First-principles data

Within GGA-PBEsol, Fe2CoNiB4 [Amm2] (+1% biaxial strain in the (010) plane) is found to have a theoretical band gap of 0.0 eV.
Ba3 O1 P2 Zn1 [P4/mmm, no. 123] was studied in GGA-PBEsol, where its mean electron mass equals 0.42 electron masses.
Mo1 Nb2 S8 Zr1 [Imm2, no. 44] was studied in GAM (remark: doubtful: it includes the strain energy of another functional's geometry), where its energy of formation equals -0.6 eV per atom.
IrNi2AgO6 [R3] was studied in GGA-PBEsol (remark: doubtful), where its volume equals 10 Å³ per atom.
Within HSE06 hybrid DFT, Pd2Ge3 [P63/mmc] is found to have an energy of formation of -0.3 eV per atom.
Within r2SCAN meta-GGA, Au9 Co2 Mn1 [P4/mmm, no. 123] is found to have a density of states within about 0.4 eV of the Fermi level of 0.618 states/eV per atom, a spin polarisation near the Fermi level of -61.42 % and a largest spin moment on one atom of 4.288 μB.
Within r2SCAN meta-GGA, Co1 Ru3 W1 [Cm, no. 8] ([001] axis strained uniaxially by +1%) is found to have a longest distance from W to its first shell of neighbours of 2.729 Å and a mean transverse strain of -0.334 %.
Within r2SCAN meta-GGA, Al7 As2 Sb5 [R3m, no. 160] (-2% isotropic strain within the (0001) plane) is found to have a hole mass (harmonic mean over directions) of 0.268 m_e, an energy relative to the unstrained cell of 9.431 meV/atom and a mean in-plane stress, positive in tension of -2.811 GPa.
Within GGA-PBEsol, SnO2 (tin dioxide) [C2/m, no. 12] is found to have a bulk modulus of 125 GPa. Experimentally, SnO2 (P42/mnm) has a bulk modulus of 212.3 GPa (adiabatic).
Within GGA-PBEsol, Cd2 Ga3 Zn3 [R32, no. 155] is found to have an energy of formation of 0.1 eV per atom.
Within MACE-MPA-0 (machine-learned potential), Li1 O6 Ru1 Y2 [P21/c, no. 14] is found to have a bulk modulus of 120 GPa.
Within GGA-PBEsol, Ba3 O24 Sr5 Ti8 [P4/mmm, no. 123] (+3% equibiaxial strain in (110), other strain components zero) is found to have an energy relative to the unstrained cell of 24.01 meV/atom and a mean in-plane stress, positive in tension of 10.13 GPa.
Within HSE06+D3, C2H2Cl4 [P21/c, no. 14] is found to have a theoretical smallest direct gap of 7.021 eV.
Within GGA-PBEsol, Ba2 O6 Sn1 Ti1 [P4/mmm, no. 123] (P4/mmm atomic arrangement with 33% mixed pairs) is found to have an energy relative to the Fm-3m order of 11.84 meV/atom.
Within MACE-MPA-0 (machine-learned potential), C2 In12 N1 P3 [P1, no. 1] (+1.2% isotropic strain within the (001) plane) is found to have an energy relative to the unstrained cell of 0.989 meV/atom and a mean in-plane stress, positive in tension of 0.602 GPa.
Within r²SCAN+D3(BJ), Cl6 In1 Lu1 [C2/m, no. 12] is found to have a volume of 27 Å³ per atom.